First-principles data

At the DFT (r2SCAN) level, an O atom (bonded to 1 In, 1 Ga and 1 Zn; 4.00 Å from the defect) at interstitial H (charge +1; as a hydroxyl; nearest metals Zn at 2.3 Å, Zn at 2.4 Å, In at 2.6 Å, Zn at 2.7 Å and Ga at 2.9 Å) in low-density amorphous InGaZnO4 (4.75 g/cm³) (remark: not checked against measurements; a learned potential made the glass; without the cell's charged background, about 0.2 eV higher per unit of positive charge; with the core hole its sign may differ) shows an initial-state O 1s binding-energy shift (relative to its element's mean in the defect-free film) of -0.02 eV and an initial-state O 1s binding-energy shift (relative to the same atom without the defect) of 0.23 eV.
According to DFT (r2SCAN), an O atom (neighbours Ga at 2.00 Å (which has 3 O), Ga at 2.04 Å (5 O), Ga at 2.05 Å (4 O), In at 2.21 Å (5 O); 2.58 Å from the defect) at an O vacancy holding one H (charge +1; as H on metal; the missing O was bonded to 3 Ga; nearest metals Ga at 2.0 Å, Ga at 2.2 Å, Ga at 2.7 Å, Ga at 3.0 Å and Ga at 3.3 Å) in amorphous InGaO_x (In/Ga = 1/5) (remark: not checked against measurements; a learned potential made the glass; includes a lasting rearrangement of the glass; without the cell's charged background, about 0.2 eV higher per unit of positive charge; with the core hole its sign may differ) has an initial-state O 1s binding-energy shift (relative to its element's mean in the defect-free film) of 0.82 eV and an initial-state O 1s binding-energy shift (relative to the same atom without the defect) of 1.14 eV.